With r2SCAN+rVV10, we obtain for the reaction MoO2Cl2 → MoO2Cl* + Cl* at a full inhibitor layer of butanethiol (bound by BuSH + OH* → C4H9S* + H2O; 5.2 per nm²) on OH-terminated amorphous InGaZnO₄ (6.9 OH nm⁻²) (1.16 nm² cell) (remark: an unconfirmed saddle; one patch of a glass that a learned potential made; the slab has a lower form) a q_Bader of the reacting O atom at the transition state of -1.26 e, a q_Bader of the reacting Zn atom at the transition state of 1.16 e, a q_Bader of the reacting Mo atom at the transition state of 2.58 e and a q_Bader of the reacting Cl atom at the transition state of -0.63 e.
With optB88-vdW//r2SCAN+rVV10, we obtain for the reaction Ru(chd)(CO)3 → C9H7O3Ru* + H* (by C-H scission; Ru(chd)(CO)3 = tricarbonyl(1,3-cyclohexadiene)ruthenium) at a full inhibitor layer of bis(dimethylamino)dimethylsilane (bound by SiMe2(NMe2)2 → SiC6H17N2* + ½ H2; 1.9 per nm²) on clean ruthenium (0001) surface (1.57 nm² cell) (remark: not checked against measurements; no path to this product was searched; the inhibitors move aside, over an unknown barrier) a ΔE_rxn (separated reactants → adsorbed products) of -1.83 eV.